{"compound": "CuAu-ordered InGaSb2", "space_group": "P-4m2", "method": "r2SCAN", "width of the hyperbolic range of photon energy [eV]": 0.00, "chroma C*": 2, "lightness L*": 70, "redness a*": 1, "yellowness b*": 1, "share of sunlight that a flat surface absorbs [%]": 59}
{"compound": "Sc8CoCu2", "space_group": "C2/m, No. 12", "method": "r2SCAN", "width of the hyperbolic range of photon energy [eV]": 0.00, "chroma C*": 2, "lightness L*": 75.3, "redness a*": 2, "yellowness b*": 0.0, "least plasma energy over polarisations [eV]": 1.23}
{"compound": "W3B", "space_group": "Cmcm, No. 63", "method": "r2SCAN", "width of the hyperbolic range of photon energy [eV]": 0.00, "chroma C*": 2, "lightness L*": 79, "redness a*": 0.00, "yellowness b*": 2, "least plasma energy over polarisations [eV]": 3.82}
{"compound": "La2NiP2", "space_group": "P63/mmc, No. 194", "method": "r2SCAN", "width of the hyperbolic range of photon energy [eV]": 0.00, "chroma C*": 11, "lightness L*": 70, "redness a*": 3, "yellowness b*": 10.3, "least plasma energy over polarisations [eV]": 1.35}
{"compound": "Sc6Ni2Cd", "space_group": "Immm, No. 71", "method": "r2SCAN", "width of the hyperbolic range of photon energy [eV]": 0.00, "chroma C*": 3, "lightness L*": 76, "redness a*": 3, "yellowness b*": 2, "least plasma energy over polarisations [eV]": 1.26}
{"compound": "YMg2Pd5", "space_group": "I4/mmm, No. 139", "method": "r2SCAN", "width of the hyperbolic range of photon energy [eV]": 0.00, "chroma C*": 5, "lightness L*": 76, "redness a*": 2, "yellowness b*": -4, "least plasma energy over polarisations [eV]": 4.24}
{"compound": "MnGa2", "space_group": "P4/mmm, No. 123", "method": "r2SCAN", "width of the hyperbolic range of photon energy [eV]": 0.00, "chroma C*": 8, "lightness L*": 72, "redness a*": 0.00, "yellowness b*": -8, "least plasma energy over polarisations [eV]": 4.03}
{"compound": "La2SbO", "space_group": "P4/nmm", "method": "r2SCAN", "width of the hyperbolic range of photon energy [eV]": 0.42, "chroma C*": 7, "lightness L*": 62.2, "redness a*": -5, "yellowness b*": -6, "least plasma energy over polarisations [eV]": 1.27}